Calculated properties

1. orthorhombic palladium silver germanide Pd5AgGe2 (space group Immm, no. 71): r²SCAN Im ε_inter at ħω = 0.5 eV 74, Im ε_inter at ħω = 0.75 eV 49, Im ε_inter at ħω = 1 eV 39, Im ε_inter at ħω = 1.25 eV 29, Im ε_inter at ħω = 1.5 eV 22, Im ε_inter at ħω = 2 eV 17
2. CaScRh (space group P4/nmm): r²SCAN Im ε_inter at ħω = 0.5 eV 43, Im ε_inter at ħω = 0.75 eV 33, Im ε_inter at ħω = 1 eV 43, Im ε_inter at ħω = 1.25 eV 39, Im ε_inter at ħω = 1.5 eV 21, Im ε_inter at ħω = 2 eV 8.4
3. orthorhombic Hf2BC (space group Cmcm, no. 63): r²SCAN Im ε_inter at ħω = 3 eV 13, Im ε_inter at ħω = 5 eV 8.3
4. L10 NbIr: r²SCAN Im ε_inter at ħω = 0.5 eV 34, Im ε_inter at ħω = 0.75 eV 23, Im ε_inter at ħω = 1 eV 14, Im ε_inter at ħω = 1.25 eV 6.8, Im ε_inter at ħω = 1.5 eV 6.4, Im ε_inter at ħω = 2 eV 25